DFT-PBEsol predicts that dicalcium stannide [P63/mmc] (remark: doubtful: it includes the strain energy of another functional's geometry) has a formation energy of -0.68 eV atom⁻¹.
MEAM (force field) predicts that CoFeNi [I4mm] has an elastic modulus C44 of 84.81 GPa.
DFT-PBEsol predicts that the (100) surface of Na3HF2 [C2/m] (10.0 Å film) has a valence band maximum below the vacuum level of 4.47 eV.
revPBE gives a (001) surface slab of InN3Sc2 (parent-cubic {110} orientation, thickness of about 10 Å, with replacement of the outermost scandium by aluminum) (remark: doubtful: the gap is so narrow that the bands may be crossed or inverted) a calculated band gap of 0.08 eV.
PBEsol+D3(BJ) gives the (11-20) ordered AlP0.5As0.5 surface [R3m] (d_slab = 13.8 Å) an electron affinity of 4.61 eV.
DFT-PBEsol gives a 2D form of tantalum diselenide an E_vac − EF of 5.54 eV.
DFT-PBE predicts that the (010) lithium cuprate surface [Immm] (d_slab = 3.7 Å) has an electron affinity of 2.85 eV.
DFT (LDA) predicts that a neutral aluminum monovacancy in AlInO3 [R3c] (40-atom supercell) has a M_tot per cell of 2.992 μB and a largest local spin magnetic moment μ_spin of 0.283 μB.
DFT-PBEsol predicts that a neutral tantalum interstitial in tantalum monocarbide [P63/mmc] (32-atom supercell) has a density of states N(E) averaged over approximately EF ± 0.4 eV of 0.379 states/eV per atom.
DFT-PBEsol gives a neutral rhodium monovacancy in Ir3Rh [I4/mmm] (Rh-rich environment, 32 atoms per supercell) a ΔEf of 1.94 eV.
DFT-PBE predicts that the (110) niobium phosphide surface [I41md] (d_slab = 7.1 Å) has an E_vac − EF of 3.95 eV.
DFT-PBE gives the (100) Al5Co2 surface [C2/m] (d_slab = 4.2 Å) a density of states N(E) averaged over approximately EF ± 0.2 eV of 0.705 states/eV per atom.
Experimentally, TiO2 (rutile, P42/mnm) has a mean surface energy of 2.2 J/m² (anhydrous surface). DFT (LDA) predicts that the (100) face of titania(B) [C2/m] (d_slab = 11.5 Å) has a specific surface energy of 0.95 J/m2.
DFT-PBEsol gives a neutral Ta vacancy in TaW2MoN4 [P3m1] (32-atom cell) a density of states N(E) averaged over approximately EF ± 0.4 eV of 0.492 states/eV per atom.
As measured, In2O3 (Ia-3) has an optical gap of 3.75 eV (direct, undoped). DFT-PBEsol gives the (100) Rh2O3(II)-type indium(III) oxide surface (d_slab = 12.0 Å) a calculated lowest direct bandgap of 0.965 eV.
revPBE predicts that the (100) Fe4Ni surface [C2/m] (d_slab = 11.5 Å) (remark: doubtful: it includes the strain energy of another functional's geometry) has a specific surface energy of 2.66 J/m2.
PBE+D3(BJ) predicts that CdCl2-type magnesium dichloride has a conduction-band effective mass of 0.38 m0.
DFT-PBE predicts that the (001) N5Sc4Y surface [I4/m] (d_slab = 9.1 Å) has a valence band maximum below the vacuum level of 3.35 eV.
DFT-PBEsol predicts that the (101) tantalum disilicide surface [I4/mmm] (d_slab = 9.1 Å) has a density of states N(E) averaged over approximately EF ± 0.2 eV of 0.510 states/eV per atom.
DFT-PBE gives O6Pb2SnTi [Amm2] (remark: doubtful) a hole effective mass (harmonic mean over directions) of 0.712 m0.
DFT (LDA) predicts that the (110) MnP4Rh surface [P2/m] (d_slab = 7.3 Å) (remark: doubtful) has a density of states N(E) averaged over approximately EF ± 0.2 eV of 0.680 states/eV per atom.
DFT (LDA) predicts that As substituting for Sn (10-fold site) in ZrTiSn2 [Pmn21] (1 in 16) has a density of states N(E) averaged over approximately EF ± 0.4 eV of 0.580 states/eV per atom.
DFT-PBEsol predicts that SnGe3Si8 [P1] has a V/N of 21.7 Å³/atom.
Measurements on bulk RbBr (Fm-3m) find a band gap of 7.7 eV (single crystal). PBE0@PBE predicts that the (110) surface of CsCl-type RbBr [Pm-3m] (11.5 Å film) has a calculated lowest direct bandgap of 5.592 eV.